Calculated properties

## ZrNiBeB [Cmcm, orthorhombic]
r2SCAN results
mean atomic volume: 11.4 Å³/atom

## chalcopyrite ZnGeAs2 [I-42d], temperature: 300
r²SCAN+rVV10 results
c-axis κ$_{lat}$ at 300 K from first-principles Boltzmann transport (r²SCAN): 21.21 W/(m K)
measured: thermal conductivity = 10.5 W/(m K) (298 K)